DFT results

With HISS, we obtain for tetragonal LaGaSiN in P4/nmm, no. 129 a mean density of states in a window of roughly ±0.2 eV centred on E$_F$ of 0.308 states/eV per atom.

Calculations on hexagonal YMg$_5$ in P6/mmm, no. 191 with TM yield an atomic volume of 24.3 Å³/atom.

Calculations on monoclinic AgP$_3$O$_6$ in P2/m, no. 10 with GGA-PBEsol yield a frequency of the highest optical mode at Γ in the computed cell of 850.4 1/cm.

Calculations on rhombohedral RuCo$_2$Ni$_2$ in R$\bar{3}$m, no. 166 ((0001) in-plane biaxial strain of +0.8%) with GGA-PBEsol yield a calculated bandgap energy of 0.00 eV.

Calculations on AlSnTe3 in P-31m with DD-r2SCANH+SOC yield a calculated smallest direct gap of 1.227 eV.

Calculations on rhombohedral Ge$_3$C in R3m, no. 160 with r²SCAN yield a formation enthalpy of 0.56 eV/atom.

Calculations on rhombohedral Sr$_2$AgO$_2$I in R$\bar{3}$m, no. 166 (constrained to the Sr$_2$AgO$_2$Br lattice) with PET-MAD-S 1.6 (machine-learned potential) yield a lowest zone-center optical phonon frequency (negative if imaginary) of 57.73 1/cm.

Calculations on C54-TiSi$_2$ ((100) in-plane biaxial strain of -0.8%) with GGA-PBEsol yield a room-temperature resistivity of 10.3 μΩ-cm. As measured, unstrained TiSi2 (Fddd) has a resistivity of 18 μΩ cm (298 K).